Within PBEsol + non-self-consistent spin-orbit coupling on rescaled r²SCAN geometries, an isolated [010] nanowire with a diameter of 0.86 nm, made of platinum silicide (Pnma) (14 atoms/cell, cell formula Pt7Si7, 300 K, I ∥ wire axis) (remark: not checked against measurements; partly reconstructed from the ideal cut) is found to have a ballistic conductance (Fermi level shifted by -0.2 eV) of 4.46 G₀, a ballistic conductance (Fermi level shifted by -0.1 eV) of 3.34 G₀, a ballistic conductance (Fermi level shifted by +0.1 eV) of 3.26 G₀ and a ballistic conductance (Fermi level shifted by +0.2 eV) of 3.93 G₀.

the reaction CO2* → CO* + O* on Mo(110) precovered with 7.1 CO per nm² (1.12 nm² cell) was studied in harmonic transition-state theory on rev-vdW-DF2 (remark: this method missed its lab check on clean surfaces' barriers; any barrier to entering the layer is left out; no saddle, as the path falls straight to the products), where its log10 of the reaction probability per collision from the gas (300 °C, if the layer doesn't block it) equals 0.0.

a 5-layer stack of GaS in AbbA BccB CaaC AbbA BccB stacking (stacking sequence read from the bottom up, capital letters denote anions) was studied in rev-vdW-DF2 (remark: not checked against measurements), where its mean electrostatic potential at layer 2's atoms minus layer 1's (from the bottom) equals -9.7 mV, its mean electrostatic potential at layer 3's atoms minus layer 2's (from the bottom) equals -16.0 mV, its mean electrostatic potential at layer 4's atoms minus layer 3's (from the bottom) equals -16.0 mV and its mean electrostatic potential at layer 5's atoms minus layer 4's (from the bottom) equals -22.6 mV.

Al(C2H5)3 adsorbed on the C2H5-precovered (3.2 nm⁻²), Al/Ni-terminated NiAl(110) surface (0.94 nm² surface supercell) was studied in rev-vdW-DF2 (remark: this method missed its lab check on clean surfaces), where its adsorption energy (negative if bound) equals -1.00 eV and its change in adsorption energy from the clean surface (positive if weaker) equals 0.20 eV.

Within a collision-limit estimate on ωB97M-V//PBE0-D3(BJ), the gas-phase reaction AlHF2 → AlF2 + H (remark: not checked against measurements) is found to have a log10 of an upper bound on the high-pressure rate constant in s⁻¹ (200 °C) of -23.7, a log10 of an upper bound on the high-pressure rate constant in s⁻¹ (300 °C) of -16.7 and a log10 of an upper bound on the high-pressure rate constant in s⁻¹ (400 °C) of -11.7.

heavily gallium-doped SiGe (F-43m, 1.5×10²¹ dopant atoms/cm³ on 6.25% of the germanium sites) (atomically ordered alloy, neutral dopants on a regular lattice, r2SCAN cell of the dopant-free crystal, SOC off) was studied in LAK on r²SCAN geometries (remark: the same calculation in HSE06 missed its lab check), where its optical effective mass of the holes equals 0.362 m_e and its unscreened plasma energy equals 2.36 eV.

Within DFT-HSE06, As_i in HZO (Cmmm) (μ_i = μ_i(pure element) for every species) (remark: a lower state may be missing; not checked against measurements) is found to have a formation energy with Fermi level at valence band top (charge -1) of 9.60 eV, a formation energy with Fermi level at valence band top (charge -3) of 17.40 eV, a formation energy with Fermi level at valence band top (charge -4) of 22.31 eV and a formation energy with Fermi level at valence band top (charge -5) of 27.34 eV.

La3Pd4Si4 (Immm) (r2SCAN structure, axes a < b < c) was studied in DFT-PBEsol, where its ballistic conductance per area (across the (001) plane) equals 0.329 ×10¹⁵ S/m², its ballistic conductance per area (across the (100) plane) equals 0.540 ×10¹⁵ S/m², its ballistic conductance per area (across the (010) plane) equals 0.463 ×10¹⁵ S/m², its ballistic conductance per area (across the (110) plane) equals 0.499 ×10¹⁵ S/m², its ballistic conductance per area (across the (101) plane) equals 0.539 ×10¹⁵ S/m² and its ballistic conductance per area (across the (011) plane) equals 0.462 ×10¹⁵ S/m².

gaseous Co(acac)(C2H4)2 (acac: acetylacetonato) was studied in ωB97M-V//PBE0-D3(BJ) (remark: a ground state's spin is unsure), where its ground-state spin multiplicity equals 3.

an adatom of O on free-standing monolayer GeSe (puckered) was studied in r²SCAN+rVV10 + spin-orbit coupling (remark: one charge is never the lowest in HSE06 (negative U); an unsure charge correction; such values missed their lab check), where its transition level above valence band (-1/-2) equals 1.09 eV, its transition level below conduction band (-1/-2) equals 0.48 eV and its transition level relative to the vacuum level (-1/-2) equals -3.88 eV.

SiPh(OMe)3 adsorbed on Si(100)-(2×1), with one H on each dimer atom (0.42 intact molecules per nm²) was studied in ωB97M-V//r²SCAN+rVV10 (remark: not checked against measurements), where its adsorption energy (negative if bound) equals -0.64 eV.

Within DFT-r2SCAN, an O vacancy in amorphous In-Ga-Zn oxide (In:Ga:Zn = 1:1:2) (mean over samples, Fermi level at the conduction band minimum, against ½O2) (remark: a learned potential made the glass; not checked against measurements) is found to have a formation energy at the most stable site (charge +2) of 2.17 eV and a formation energy at the most stable site (charge 0) of 2.65 eV.

Within LAK ΔSCF on r²SCAN geometries, an In atom (neighbours O at 2.07, 2.08, 2.16 and 2.27 Å; H at 1.89 Å; nearest metal Ga at 2.95 Å; 1.89 Å from the defect) at interstitial H (charge -1; as H on metal; nearest metals In at 1.9 Å, In at 2.0 Å, Ga at 2.6 Å, In at 2.9 Å and Ga at 3.4 Å) in amorphous In-Ga-O with In:Ga = 1:1 (remark: not checked against measurements; a learned potential made the glass; usually not the lowest form at this charge; includes a lasting rearrangement of the glass; without the cell's charged background, about 0.2 eV higher per unit of positive charge) is found to have a core-level In 3d binding-energy shift (relative to its element's mean in the defect-free film) of 0.15 eV.

One impact of a neutral 15 eV Ar atom on fluorinated monoclinic HfO2(-111) with 18.3 × 10¹⁴ F atoms/cm² (incident along the normal, on a line that passes 1.14 Å from F 1.0 Å above the top and 1.30 Å from Hf 0.5 Å below the top, slab at 0 K) was studied in r²SCAN molecular dynamics (remark: not checked against measurements; one trajectory, not a mean), where its exit angle of the reflected Ar (from the normal) equals 19 degrees and its scattering angle of the reflected Ar (from its incident direction) equals 161 degrees.

the reaction NbH(Cp)* → NbH* + (Cp)* on Si-terminated NbSi2(10-12) was studied in optB88-vdW//rev-vdW-DF2 (remark: the same calculation in rev-vdW-DF2 missed its lab check; no saddle, and the path may rise further), where its energy of the proposed path's top above the adsorbed reactant equals 2.57 eV.

Within r²SCAN-D4//PBE0-D3(BJ), the gas-phase reaction MoCpEt(CO)3 → MoEt(CO)3 + Cp (remark: not checked against measurements) is found to have a bond dissociation enthalpy at 298 K of 348.9 kJ/mol.

the product adduct in the gas-phase ligand-exchange reaction of TaF5 with Si2H6 to give TaHF4 and SiH3SiH2F (calculated as a singlet) was studied in r²SCAN-D4//ωB97X-D3(BJ) (remark: not checked against measurements), where its enthalpy at 298 K relative to the separated reactants equals 31.9 kJ/mol.

Within binary-encounter-Bethe (BEB) theory on Hartree-Fock orbitals with an ωB97M-V threshold, gaseous n-C3F7 (name: heptafluoropropyl radical) (remark: not checked against measurements) is found to have a total electron-impact ionization cross section at 12 eV of 0.0693 Å², a total electron-impact ionization cross section at 15 eV of 0.187 Å², a total electron-impact ionization cross section at 20 eV of 0.584 Å², a total electron-impact ionization cross section at 30 eV of 3.28 Å², a total electron-impact ionization cross section at 50 eV of 7.13 Å² and a total electron-impact ionization cross section at 70 eV of 9.02 Å².

a single gas-phase pair of neutral Cd and Os atoms (lowest electronic state found, relative to the separated-atom limit) was studied in scalar-relativistic r²SCAN (remark: not checked against measurements), where its interaction energy (0.9 Å apart) equals 439.0 eV and its interaction energy (1 Å apart) equals 273.2 eV.

GB self-diffusion in hcp Ti (along the (10-11)[1-210] symmetric tilt GB) was studied in DFT-r2SCAN (remark: this method missed its lab check; not relaxed in its magnetic state), where its activation energy in the easiest direction minus the bulk's equals -1.15 eV.

the gas-phase dissociation AlH3(thf)⁺ → AlH2(thf)⁺ + H (thf: tetrahydrofuran) was studied in ωB97M-V//ωB97X-D3(BJ) (remark: not checked against measurements), where its dissociation energy at 0 K equals 0.23 eV.

a single Li adatom on free-standing monolayer h-BN with an H-terminated six-atom ring vacancy (6 rim atoms, one H each) (in its adsorbed configuration) was studied in r²SCAN+rVV10, where its Bader charge of Li equals 0.35 e, its Hirshfeld moment of Li equals 0.58 μB, its net spin moment equals 1 μB and its shortest Li-N distance equals 2.19 Å.

Within r²SCAN+rVV10//rev-vdW-DF2, N2O(ads) → NO(ads) + N(ads) on the Rh(111) surface (remark: the same calculation in rev-vdW-DF2 missed its lab check; the slab's lower magnetic state isn't used) is found to have an activation barrier from the adsorbed reactant of 0.16 eV and an energy of the transition state relative to the gas-phase reactant of -0.63 eV.

Within r²SCAN+rVV10, t-phase ZrO2 (space group P42/nmc) with 6.25 cation% Ti (in-plane lattice fixed to the polar phase's (001) plane at -2% biaxial strain, most stable orientation of this phase, one Zr30Ti2O64 special quasirandom structure) (remark: not checked against measurements) is found to have a shortest edge of the pseudocubic cell of 4.940 Å, a middle edge of the pseudocubic cell of 5.159 Å and a longest edge of the pseudocubic cell of 5.242 Å.